At the PBEsol on HSE06 geometries level, an N vacancy (charge -1; 3.6 Å into the GaN from the interface at the N face (000-1) of GaN; nearest its centre are Ga at 1.8 Å, Ga at 1.8 Å and Ga at 1.8 Å) in a stack of fully strained Al0.25Ga0.75N epilayer on GaN(0001) (remark: atoms' shifts narrowly missed their lab check; one small model of the interface; the alloy is an ordered stand-in) shows an initial-state Ga 2p binding-energy shift caused by the defect (mean over 3 atoms 1.8 Å from the defect's centre, the lower in value of 2 sorts there) of -0.31 eV, an initial-state Ga 2p binding-energy shift caused by the defect (one atom 1.8 Å from the defect's centre, the higher in value of 2 sorts there) of -0.26 eV, an initial-state N 1s binding-energy shift caused by the defect (mean over 3 atoms 3.0 Å from the defect's centre) of -0.20 eV, an initial-state N 1s binding-energy shift caused by the defect (mean over 2 atoms 3.1 Å from the defect's centre) of -0.26 eV, an initial-state N 1s binding-energy shift caused by the defect (mean over 2 atoms 3.2 Å from the defect's centre) of -0.44 eV and an initial-state Ga 2p binding-energy shift caused by the defect (one atom 3.2 Å from the defect's centre) of -0.38 eV.